First-principles data

formula  system  functional  result
gaseous tfac  name: the neutral radical of the trifluoroacetylacetonato ligand  ωB97X-D3(BJ)  highest Hirshfeld spin population on one O atom 0.24; Hirshfeld spin population on the CH group 0.57; Hirshfeld spin population on each F atom 0.00
gaseous ReO3F⁻  doublet, anion of: fluorotrioxorhenium  ωB97X-D3(BJ)  highest Hirshfeld spin population on one O atom 0.10; Hirshfeld spin population on the F atom 0.07
gaseous MoO2(Me-amd)2⁺  doublet, cation of: bis(N,N'-dimethylacetamidinato)dioxomolybdenum  ωB97X-D3(BJ)  highest Hirshfeld spin population on one O atom 0.01; lowest Hirshfeld spin population on one N,N'-dimethylacetamidinato ligand 0.01; highest Hirshfeld spin population on one N,N'-dimethylacetamidinato ligand 0.98
gaseous ReO3(NH2)⁺  doublet, cation of: amidotrioxorhenium  ωB97X-D3(BJ)  highest Hirshfeld spin population on one O atom 0.13; Hirshfeld spin population on the amido ligand 0.90